Computed values

r2SCAN molecular dynamics run on Si(110):H (1 H on each outermost Si), recoil ejection of SiH from the surface, kick along the outward normal to the group SiH as a whole, which has 3 Si-Si bonds to the surface and whose Si lies 1.22 Å below the highest atom, 1.25 nm² cell at 0 K, one trajectory after a recoil of 10.53 eV finished: maximum restoring force on SiH = 4.37 eV/Å, Δz(SiH) at peak force = 1.31 angstrom, ejection angle from the surface normal as the SiH clears the surface = 42 degrees, parallel kinetic energy E_∥ of SiH on clearing the surface = 0.38 eV, kinetic energy of SiH in its center-of-mass frame as it clears the surface = 0.40 eV, slab KE as the SiH fragment clears the surface = 0.84 eV